Computed values

formula & space group & case & functional & remark & result \\
\hline
InGa6As3Sb4 & #160 & (0001) biaxial strain, ε = -3% & SevenNet-l3i5+D3(BJ) (machine-learned potential) & - & strain-induced change in total energy 14.60 meV atom⁻¹; average in-plane stress (tensile positive) -3.046 GPa \\
Ag3AsSe4 & P-43m & - & PBEsol & - & K0 58 GPa \\
body-centered cubic V & - & (111) biaxial strain, ε = +1% & LDA & - & DOS near EF (about ±0.2 eV) 1.794 states/eV per atom; average Fermi velocity 3.963 10⁵ m/s; strain-induced change in total energy -0.371 meV atom⁻¹; average in-plane stress (tensile positive) -0.339 GPa \\
RuFe2AlC (ruthenium iron aluminum carbide) & #123 & parallel spin alignment & PBEsol & - & DOS near EF (about ±0.4 eV) 0.851 states/eV per atom; spin polarization around the Fermi energy -41.89 %; maximum atom-resolved spin moment 1.444 Bohr magnetons \\
HfNbS3Te & #156 & -0.75% [1-100] uniaxial strain & r2SCAN+rVV10 & doubtful & DOS near EF (about ±0.2 eV) 0.503 states/eV per atom \\
TiVO4 (titanium vanadium oxide) & #26 & - & PBEsol+U & - & net magnetization 0.17 Bohr magnetons per atom \\
Zn7S3SeTe3 & #160 & - & SevenNet-0 (machine-learned potential) & without LO-TO splitting & top zone-centre optical mode 226 cm⁻¹ \\
Ti2PSb & #194 & -2% [11-20] uniaxial strain & optB88-vdW & - & DOS near EF (about ±0.2 eV) 0.401 states/eV per atom; strain-induced change in total energy 3.248 meV atom⁻¹; uniaxial tensile stress (negative in compression) -2.745 GPa \\